{"formula": "orthorhombic hafnium titanate", "sg": "Pca21", "xc": "r²SCAN", "net moment [μB/atom]": 0.00}
{"formula": "hexagonal B1 Sb3 Zr5", "sg": "P63/mcm", "xc": "phonons alone in PBEsol, at 300 K", "mean free path of electrons at 300 K [nm]": 10.3}
{"formula": "hexagonal K1 Sb1 Sn1", "sg": "P63mc", "case": "temperature: 600, bands: hse06, carriers: electrons, doping: 19", "xc": "AMSET without the carriers' screening of phonons (r²SCAN's bands fitted to HSE06's, with spin-orbit coupling)", "mobility of electrons at 600 K by AMSET [cm²/(V s)]": 109, "mobility of electrons at 600 K by AMSET along the second-best axis [cm²/(V s)]": 135, "share of polar phonons in the pure crystal's scattering of electrons at 600 K [%]": 83, "rate at which polar phonons scatter electrons in the pure crystal at 600 K [per ps]": 50.2, "mobility with 10¹⁹ electrons per cm³ at 600 K by AMSET [cm²/(V s)]": 88, "conductivity with 10¹⁹ electrons per cm³ at 600 K by AMSET [S/cm]": 141}
{"formula": "tetragonal Ga2 In1 Li1", "sg": "P4/mmm", "xc": "r²SCAN", "shear modulus [GPa]": 19, "Young's modulus [GPa]": 51}
{"formula": "tetragonal Be1 Hg1 Se4 Zn2", "sg": "I-42m", "xc": "HSE06", "computed least direct gap [eV]": 2.13, "computed band gap with spin-orbit coupling [eV]": 2.00}
{"formula": "orthorhombic As1 Sc3 Se2", "sg": "Immm", "xc": "isotropic Eliashberg theory in r²SCAN", "superconducting temperature by isotropic Eliashberg theory [K]": 0.2}
{"formula": "Pr23Os7Tl4", "sg": "P63mc", "xc": "PBEsol", "energy of formation [eV/atom]": -0.13}
{"formula": "Ti4Be5Si3", "sg": "P2/m", "xc": "r²SCAN", "bulk modulus [GPa]": 155}
{"formula": "orthorhombic Cu3 P1 S2 Se2", "sg": "Pmn21", "xc": "HSE06", "complexity factor of the electrons in HSE06": 3.1, "electron mass in HSE06, in the lightest direction [mₑ]": 0.48, "electron mass in HSE06, in the heaviest direction [mₑ]": 2.18, "least vertical distance from the electrons' band to the next, near its edge, in HSE06 [eV]": 0.00, "assured complexity factor of the electrons in HSE06": 1, "assured density-of-states mass of the electrons in HSE06 [mₑ]": 0.35}
{"formula": "MoReS3Cl", "sg": "P-1", "case": "(001) surface", "xc": "r²SCAN+rVV10", "surface energy [J/m2]": 0.16}
{"formula": "ZnGaPS", "sg": "P3m1", "xc": "r²SCAN", "volume [Å³/atom]": 20.0}
{"formula": "monoclinic Cs2 Se3 V1", "sg": "C2/m", "xc": "r²SCAN", "density [g/cm³]": 4.03, "energy above competing phases [meV/atom]": 4, "cohesive energy [eV/atom]": 3.56}
{"formula": "PtVB5P6O26", "sg": "Pnc2", "xc": "r²SCAN", "energy of formation [eV/atom]": -2.34}
{"formula": "monoclinic Ag1 Cu1 Sn1 Te3", "sg": "P21/m", "xc": "r²SCAN+rVV10", "bulk modulus [GPa]": 42}
{"formula": "Sc4TaN5", "sg": "I4/m", "xc": "r²SCAN", "contrast of the reflectance between polarisations at 555 nm [points]": 6}
{"formula": "monoclinic Ga3 In1 Mg4 N8 Sr2", "sg": "P2/m", "xc": "r²SCAN with the gap of HSE06, with independent particles", "film's extinction coefficient k at 193 nm": 1.21, "film's refractive index n at 193 nm": 2.25}
{"formula": "Ag2Cd3SiSe6", "sg": "Cc", "xc": "r²SCAN+rVV10", "energy of formation [eV/atom]": -0.53}
{"formula": "3R-molybdenum diselenide", "sg": "R3m", "xc": "Meep, on r²SCAN+rVV10 with the gap of HSE06", "wire-grid extinction ratio at 365 nm [dB]": 42.8, "wire-grid transmittance at 365 nm [%]": 61}
{"formula": "monoclinic Fe1 Gd1 Ni2", "sg": "Cm", "xc": "r²SCAN", "bulk modulus [GPa]": 114}
{"formula": "monoclinic S5 Sn2 Tl2", "sg": "C2/c", "xc": "r²SCAN+rVV10", "computed least direct gap [eV]": 1.69, "measured": "band gap = 1.17 eV"}
{"formula": "monoclinic Al2 Au1 Rb1 Te4", "sg": "P2/m", "xc": "r²SCAN", "energy of formation [eV/atom]": -0.62}
{"formula": "Cs4CaP", "sg": "P4/nmm", "xc": "r²SCAN", "remark": "the magnetic order is undecided", "net moment [μB/atom]": 0.07}
{"formula": "Ba4ZrTi2SnO12", "sg": "P63mc", "xc": "HSE06", "energy of formation [eV/atom]": -3.04}
{"formula": "Ca2FePdH6", "sg": "P-3m1", "xc": "Boltzmann transport with scattering in proportion to the density of states (r²SCAN's bands fitted to HSE06's, with spin-orbit coupling)", "Seebeck coefficient with 10²¹ electrons per cm³ at 600 K, with scattering in proportion to the density of states [μV/K]": -49, "Seebeck coefficient with 10²¹ holes per cm³ at 600 K, with scattering in proportion to the density of states [μV/K]": 119}
{"formula": "rhombohedral Cl6 K1 Na1 Sn2", "sg": "R3", "xc": "r²SCAN", "electronic permittivity by r2SCAN": 3.30}
{"formula": "rhombohedral Ag1 Sb1 Te3", "sg": "R-3m", "xc": "r²SCAN+D4", "net moment [μB/atom]": 0.00}
{"formula": "orthorhombic aluminum antimonate", "sg": "Cmm2", "xc": "r²SCAN", "energy of formation [eV/atom]": -2.29}
{"formula": "KAlSb4", "sg": "Pnma", "case": "(102) surface", "xc": "r²SCAN+rVV10", "remark": "perhaps lowered by a distortion", "surface energy [J/m2]": 0.58}
{"formula": "cubic Bi1 Ni6 O8", "sg": "Fm-3m", "xc": "r²SCAN", "energy of formation [eV/atom]": -0.94}
{"formula": "NiAs-type PtSn", "xc": "r²SCAN", "phonon-limited resistivity at 300 K [μΩ cm]": 7.6}
{"formula": "orthorhombic Br1 Ni1 O1 Se1 V1", "sg": "Pmmn", "xc": "r²SCAN", "density [g/cm³]": 4.97, "energy above competing phases [meV/atom]": 65, "cohesive energy [eV/atom]": 4.48, "states at Fermi level [per eV per atom]": 0.35}
{"formula": "monoclinic Hf1 S1 Te1", "sg": "P2/m", "case": "temperature: 600, doping: 20", "xc": "scattering in proportion to the density of states in r²SCAN with spin-orbit coupling", "Seebeck coefficient with 10²⁰ electrons per cm³ at 600 K, with scattering in proportion to the density of states [μV/K]": 108, "Seebeck coefficient with 10²⁰ holes per cm³ at 600 K, with scattering in proportion to the density of states [μV/K]": 76}